Si(100)-(2×1):F with one F per dimer atom, etch step (*Ge)(*Si)(*SiF)SiF + F(g) → (*Ge)(*SiF)SiF2 + *Si• (F• breaking the Si-Si back bond; Ge in place of one of the site's Si neighbours), 1.18 nm² slab model
functional: r2SCAN+rVV10
d(Si–F) of the new bond in the product: 1.59 Å